{"formula": "Al2CoIr", "sg": "P4/mmm, No. 123", "case": "uniaxial strain ε = -1% along [110]", "xc": "GGA-PBE", "net moment [μB/atom]": 0.06}